Calculated properties

Calculations on YMgFe2 (Pmma) with r²SCAN yield a volume of 19.1 Å³ per atom. Calculations on Ni3BiN (Cmcm) with r2SCAN+rVV10 yield a volume of 14.8 Å³ per atom.